compound  system  theory  remark  result
Si(100)-(2×1), with one H on each dimer atom, after adsorbing 3.4 HCl per nm²  1.18 nm² cell  r2SCAN+rVV10  a rebuilt layer, which a real surface needn't reach; from a provisional projection  pre-modification mean ICOHP of the Si-Si back bonds that survive, at surface Si that becomes bonded to 1 added H -5.47 eV; post-modification mean ICOHP of surviving Si-Si back bonds at surface Si bonded to 1 added H -5.61 eV
a rearranged form of amorphous Si3N4 with NH2 and NH, after adsorbing 6.9 HF per nm²  1.16 nm² cell  r2SCAN+rVV10  a rebuilt layer, which a real surface needn't reach; from a provisional projection; one patch of a glass that a learned potential made  initial-state average ICOHP of the back bonds to Si left unbroken, for surface N that gains 1 added H neighbours -7.94 eV; ICOHP_avg,after of retained N–Si back bonds for surface N coordinated by 1 added H -8.40 eV
initially bare CoSi2(111), ending in a Si-Co-Si trilayer, after adsorbing 16.4 F per nm²  simulation cell with a 1.10 nm² cross-section parallel to the surface  r2SCAN+rVV10  a rebuilt layer, which a real surface needn't reach; from a provisional projection; r2SCAN+rVV10's magnetism here may be an artefact  initial-state average ICOHP of the back bonds to Si left unbroken, for surface Co that gains 2 added F neighbours -1.95 eV; ICOHP_avg,after of retained Co–Si back bonds for surface Co coordinated by 2 added F -2.34 eV
initially bare α-quartz SiO2(0001), closed by siloxane bridges, after adsorbing 1.4 HF per nm²  1.44 nm² cell  r2SCAN+rVV10  a rebuilt layer, which a real surface needn't reach; from a provisional projection  initial-state average ICOHP of the back bonds to Si left unbroken, for surface O that gains 1 added H neighbours -8.95 eV; ICOHP_avg,after of retained O–Si back bonds for surface O coordinated by 1 added H -9.45 eV
originally adsorbate-free NiSi(010) (space group setting Pnma, shortest cell edge b) after an uptake of 7.1 Br atoms/nm²  simulation cell with a 1.13 nm² cross-section parallel to the surface  r2SCAN+rVV10  a rebuilt layer, which a real surface needn't reach; from a provisional projection; the starting surface has a lower form  initial-state average ICOHP of the back bonds to Si left unbroken, for surface Ni that gains 1 added Br neighbours -2.15 eV; ICOHP_avg,after of retained Ni–Si back bonds for surface Ni coordinated by 1 added Br -2.16 eV
4H-SiC(0001), with one H on each top Si atom, after adsorbing 4.1 H per nm²  0.98 nm² cell  r2SCAN+rVV10  a rebuilt layer, which a real surface needn't reach; from a provisional projection; on the hexagonally stacked one of this polytype's two terraces  initial-state average ICOHP of the back bonds to Si left unbroken, for surface C that gains 1 added H neighbours -7.08 eV; ICOHP_avg,after of retained C–Si back bonds for surface C coordinated by 1 added H -7.26 eV